First-principles data

Rh$_{2}$Si (Pnma), N interstitial next to a Rh vacancy ($\mathrm{N_{i}}$–$\mathrm{V_{Rh}}$), Rh vacancy at Wyckoff 4c, nearest Si neighbor at 2.47 Å | RPBE (remark: not checked against measurements) | formation energy relative to that of N's most stable site (extreme Rh-rich limit, where a native defect costs no energy) 1.82 eV | formation energy relative to that of N's most stable site (extreme Si-rich limit, where a native defect costs no energy) 0.00 eV | formation energy relative to that of N's most stable site (chemical potentials midway between their two extremes) 0.00 eV
Al4Ca (I4/mmm), rearranged defect that began as N on Al's site, begun on the 4d Al site | RPBE (remark: not checked against measurements; a host atom left its site as it relaxed) | formation energy relative to that of N's most stable site (extreme Al-rich limit, where a native defect costs no energy) 0.55 eV | formation energy relative to that of N's most stable site (extreme Ca-rich limit, where a native defect costs no energy) 0.00 eV | formation energy relative to that of N's most stable site (chemical potentials midway between their two extremes) 0.23 eV
RuAl (ruthenium monoaluminide) (Pm-3m), N interstitial next to a Ru vacancy ($\mathrm{N_{i}}$–$\mathrm{V_{Ru}}$) | RPBE (remark: not checked against measurements) | formation energy relative to that of N's most stable site (extreme Ru-rich limit, where a native defect costs no energy) 1.60 eV | formation energy relative to that of N's most stable site (extreme Al-rich limit, where a native defect costs no energy) 0.56 eV | formation energy relative to that of N's most stable site (chemical potentials midway between their two extremes) 1.08 eV
ZrSi$_{2}$ (zirconium disilicide) (Cmcm), N interstitial ($\mathrm{N_{i}}$) | DFT-PBEsol (remark: not checked against measurements) | formation energy relative to that of N's most stable site (extreme Zr-rich limit, where a native defect costs no energy) 0.78 eV | formation energy relative to that of N's most stable site (extreme Si-rich limit, where a native defect costs no energy) 1.33 eV